Simulation summary

At the r²SCAN+rVV10 level, FeS6F2 in P-1 (spins alternating (100) planes) shows a largest single-site spin moment (m_max) of 3.613 μB and an E − EFM (reference started ferromagnetic) of -11.07 meV per Fe atom.
According to r²SCAN, the Ti-Co compound TiCo in Pm-3m (-2.4% uniaxial strain along [111]) (remark: doubtful) has a largest single-site spin moment (m_max) of 1.379 μB.
According to mTASK, nickel titanium trioxide in R32 (R32 order with 88% unlike pairs) (remark: not the ground state) has a largest single-site spin moment (m_max) of 1.706 μB. When NiTiO3 (ilmenite, R-3) is measured, the ordered moment is 2.25 μB (for Ni).
At the r²SCAN level, K2NiBr4 (potassium nickel bromide) in I4/mmm shows a largest single-site spin moment (m_max) of 1.613 μB.
At the GAM level, Mn3S2Te in P6_3mc (on the lattice of Mg3S2Te) shows a largest single-site spin moment (m_max) of 4.519 μB.
According to TPSS, Mg2VO3 (magnesium vanadium oxide) in Immm has a largest single-site spin moment (m_max) of 2.375 μB.
According to PBE+U, Ba3Co2O6 (barium cobalt oxide) in I4/mmm has a largest single-site spin moment (m_max) of 2.850 μB.
According to GGA-PBEsol, MoKCsOF5 in Imm2 has a largest single-site spin moment (m_max) of 0.849 μB.
At the r²SCAN level, Na2BiFeO4 (sodium bismuth iron oxide) in P2/m (on the lattice of Na2TlFeO4) shows a largest single-site spin moment (m_max) of 4.006 μB.
According to HSE, CoZrF6 in I4/m has a largest single-site spin moment (m_max) of 2.791 μB.
At the HSE level, Pb2CrWO6 in Fm-3m (-1.6% uniaxial strain along [110]) shows a largest single-site spin moment (m_max) of 2.660 μB.
At the r²SCAN level, CsCrS2 (cesium chromium sulfide) in Immm (remark: doubtful) shows a largest single-site spin moment (m_max) of 3.022 μB.